| Formula | Symmetry | Method | Shear modulus [GPa] | Tensile modulus [GPa] | ν | ρ [g/cc] | K [GPa] | Universal anisotropy index A^U | experiment |
|---|---|---|---|---|---|---|---|---|---|
| rhombohedral As | - | r2SCAN+rVV10 | 28.7 | 70.5 | 0.23 | 5.67 | 27.9 | 5.7 | Young's modulus 39 GPa, density 5.727 g/cm³ (α, 293 K), bulk modulus 59 GPa |
| lithium uranium fluoride Li₄UF₈ | Pnma, #62 | r2SCAN+U | 32.4 | 82.4 | 0.27 | 4.93 | 59.6 | 0.21 | - |
| SrMgAgAu2 | I-4m2 | r²SCAN | 18.5 | 50.6 | 0.37 | 8.88 | 63.5 | 0.85 | - |
| Al₂Mn₃Si₃O₁₂ garnet | - | r2SCAN+U | 95.0 | 242 | 0.27 | 4.19 | 179 | 0.00 | shear modulus 93.35 GPa (garnet, 298 K, Hill average from single-crystal constants, resonance), Poisson's ratio 0.274 (garnet, single crystal, 298 K, Hill average of single-crystal constants, resonance), density 4.2 g/cm³ (spessartine garnet, natural mineral), bulk modulus 170.7 GPa (garnet, 298 K, isothermal, Hill average from single-crystal constants, resonance) |
| calcium tungsten molybdenum oxide Ca₂WMoO₆ | P2₁/c, #14 | r2SCAN+U | 77.0 | 201 | 0.31 | 6.23 | 175 | 0.43 | - |
| holmium platinum silicide HoPtSi | Pnma, #62 | r²SCAN | 69.4 | 180 | 0.29 | 11.7 | 143 | 0.27 | - |
| Sr-Ca-La compound SrCa₆La | C2/m, #12 | r²SCAN | 8.9 | 22.8 | 0.28 | 2.17 | 17.4 | 3.8 | - |
| Zr-Cu-Bi compound Zr₂CuBi₃ | P4̄m2, #115 | r²SCAN | 40.7 | 105 | 0.29 | 10.1 | 84.9 | 0.57 | - |